DFT results

Within PBEsol (partly with r2SCAN force constants) + T-matrix and Boltzmann transport, Ir on Ga's site in zinc-blende GaAs [F-43m] (neutral, 1e20 defects/cm³) (remark: the same calculation in r2SCAN missed its lab check; rough, as its electronic state depends on the k-points; the force constants are rough; sensitive to a small gap between the defect's levels) is found to have a lattice thermal conductivity at 200 K of 17.5 W/(m K), a lattice thermal conductivity at 400 K of 11.1 W/(m K) and a lattice thermal conductivity at 600 K of 8.17 W/(m K).